First-principles data

## Ge2N2O (Cmc21), biaxial ε_∥ = -2.4%, (100) plane
GGA-PBEsol results
m_e*: 0.32 m₀

## InTe (indium telluride), free-standing 2D crystal
GLLB-SC results
m_e*: 0.41 m₀

## GeSi2N4 (Pm), biaxial ε_∥ = -2%, (100) plane
PBE+D3 results
remark: doubtful
m_e*: 0.57 m₀

## InGaAlAs3 (indium gallium aluminum arsenide) (Cm), [001] axis strained uniaxially by -1%
PBEsol+D3 results
m_e*: 0.05 m₀

## RbK5Cl6 (rubidium potassium chloride) (C2/m), (100) biaxial strain, ε_∥ = +2.25%, ε_⊥ = 0
GGA-PBEsol results
m_e*: 0.44 m₀

## Li2Cu2NCl (Immm), +0.5% biaxial strain in the (010) plane
r²SCAN results
remark: doubtful
m_e*: 0.68 m₀

## Sc2In2GaN5 (scandium indium gallium nitride) (R3m), (0001) biaxial strain, ε_∥ = +1.5%, ε_⊥ = 0
DFT-LDA results
m_e*: 0.45 m₀

## MgZn4O5 (magnesium zinc oxide) (R3m)
GGA-PBE results
m_e*: 0.17 m₀